the reaction IrCp(CO)2* + H* → Ir(CO)2* + CpH* on Ir(111) by harmonic transition-state theory on rev-vdW-DF2 (remark: this method missed its lab check on barriers; an adsorbate's ring lies on the surface, and has nearly left its metal; the saddle is only one stage's, and another may be higher; a lower path, on which other bonds change too, may exist; DFT didn't follow the whole path) → lg(k_f/s⁻¹) at 200 °C, site-normalised, unit coverages 1.0, lg(k_f/s⁻¹) at 300 °C, site-normalised, unit coverages 3.2, lg(k_f/s⁻¹) at 400 °C, site-normalised, unit coverages 4.8